| Crystal | Symmetry | Case | Method | Result |
|---|---|---|---|---|
| B4 ZnO | - | Fe dopant on a Zn site (FeZn), charge +1, spin 5/2, about C3v symmetry, nucleus: Zn with 4 O at 1.95 to 2.03 Å, 3.26 Å from the atom with the most spin, mean of 9 alike | PBEsol on HSE06 geometries | ⁶⁷Zn quadrupolar coupling constant C_Q 11.1 MHz; N↑ − N↓ in the atom's Voronoi cell 0.011 electrons |
| ZnGaInO4 | P2/m, no. 10 | In vacancy (VIn), Ga and Zn ordered in rows, charge -2, spin 1/2, on the In site with 6 O at a mean 2.19 Å, about Cs symmetry, nucleus: Zn with 5 O at 1.96 to 2.21 Å, 2.02 Å from the atom with the most spin | HSE | ⁶⁷Zn quadrupolar coupling constant C_Q -7.96 MHz; asymmetry parameter of the electric-field-gradient (EFG) tensor 0.43; N↑ − N↓ in the atom's Voronoi cell 0.006 electrons; l = 0 projected spin population in the atom's PAW sphere -0.004 electrons; spin-up minus spin-down p occupation in the atom's PAW sphere -0.005 electrons; d-orbital spin population in the atom's PAW sphere 0.014 electrons |